First-principles data

Calculations on a neutral missing germanium atom in Ge1 Si1 W1 in I4mm, no. 107 (27-atom cell, from the pure elements) with PET-OMat-S (machine-learned potential) yield a formation energy of 1.67 eV.
With PBE+D3, we obtain for a neutral missing silicon atom (site 1 of 2) in Ge1 N4 Si2 in Cc, no. 9 (28-atom cell, from the pure elements) (remark: doubtful: it includes the strain energy of another functional's geometry) a formation energy of 9.59 eV.
With LDA, we obtain for a neutral missing silicon atom (site 1 of 3) in ordered Si<sub>0.5</sub>Ge<sub>0.5</sub> in P3m1, no. 156 (under +1.5% of biaxial strain in the (0001) plane ({111} on the underlying cubic axes), 24-atom cell, Ge-rich) (remark: doubtful: it includes the strain energy of another functional's geometry) a formation energy of 2.55 eV.
With PBE, we obtain for a neutral missing germanium atom (site 5 of 5) in ordered Sn<sub>0.125</sub>Ge<sub>0.875</sub> in Amm2, no. 38 (32-atom cell, Sn-rich) a formation energy of 2.43 eV.
With MACE-MPA-0+D3(BJ) (machine-learned potential), we obtain for a neutral Zn vacancy (site 1 of 3) in Mg2CdZn3Te6 in P3m1 (36-atom cell, from the pure elements) a formation energy of 2.17 eV.
With optB88-vdW, we obtain for a neutral missing silicon atom (4-fold site) in C1 Ge1 Si2 in Pmn2<sub>1</sub>, no. 31 (32-atom cell, from the pure elements) (remark: doubtful: it includes the strain energy of another functional's geometry) a formation energy of -1.22 eV.
Calculations on a neutral missing sulfur atom (site 2 of 2) in 4H-SnS<sub>2</sub> (24-atom cell, S-rich) with SevenNet-l3i5+D3(BJ) (machine-learned potential) yield a formation energy of 1.74 eV.
Calculations on a neutral Si vacancy (site 2 of 11) in Si11C in Cm (36-atom cell, Si-rich) with PBEsol yield a formation energy of 2.46 eV.
Calculations on neutral indium on the aluminum site in Al1 In2 P2 Sb1 in Imm2, no. 44 (30-atom cell, from the pure elements) with PET-OMat-S (machine-learned potential) yield a formation energy of 0.40 eV.
Calculations on a neutral hydrogen interstitial in Ba1 O3 Pb1 in Imma, no. 74 (30-atom cell, from the pure elements) with MACE-MPA-0 (machine-learned potential) yield a formation energy of -1.23 eV.
Calculations on neutral gallium on the selenium site in a sheet of ordered GaTe<sub>0.5</sub>Se<sub>0.5</sub> (36-atom cell, from the pure elements) with PBEsol (remark: doubtful: it includes the strain energy of another functional's geometry) yield a formation energy of 2.50 eV.
Calculations on neutral lanthanum on the yttrium site in La1 O3 Y1 in R32, no. 155 (40-atom cell, from the pure elements) with PBEsol yield a formation energy of 0.47 eV.
With r²SCAN+rVV10, we obtain for a neutral Sn-on-Se antisite (next to 2 Sn and 1 Zr) in a sheet of Sn2ZrPtS4Se4 (36-atom cell, from the pure elements) (remark: doubtful: it includes the strain energy of another functional's geometry) a formation energy of 2.47 eV.
With revTPSS, we obtain for a neutral O interstitial in Zr3Cu2Zn in Fd-3m (24-atom cell, from the pure elements) (remark: doubtful: it includes the strain energy of another functional's geometry) a formation energy of -6.27 eV.
With LDA, we obtain for a neutral oxygen interstitial in Te1 Zn1 in F-43m, no. 216 (32-atom cell, from the pure elements) (remark: doubtful: it includes the strain energy of another functional's geometry) a formation energy of -1.00 eV.
With PBEsol, we obtain for a neutral missing nickel atom (site 2 of 2) in Co1 Ni3 Si8 in Cmmm, no. 65 (24-atom cell, from the pure elements) a formation energy of 2.76 eV.